DFT results

We ran DFT-r2SCAN on Sc2CoIn [P4/mmm] and found that its Wulff shape elongation is 1, its Wulff shape flatness is 1.105, its Wulff area ratio A_{hkl}/A_total for the dominant form is 41 %, its average surface energy of the equilibrium crystal shape is 1.42 J/m^2, its formation energy ΔE_f for a 5 nm crystallite is -0.252 eV atom⁻¹ and its sphericity of the Wulff shape is 0.95.